crystal; case; functional; distance dCM along the surface normal from the sheet's mid-plane to the centre of mass [Å]; COM-to-defect-center distance projected onto the sheet plane [Å]; Bader charge q of the molecule [e]; shortest distance from the molecule's H to the sheet's H [Å]; longest C-H bond length in the molecule [Å]; pore dilation (average lateral displacement of the closest sheet atoms away from the guest species) [Å]
one CH4 molecule on free-standing monolayer h-BN with a 13-atom hole (the three rings about one B) whose 9 rim atoms each carry one H; at the saddle point for passage through the sheet; r²SCAN+rVV10; 0.49; 0.09; 0.01; 2.18; 1.091; 0.00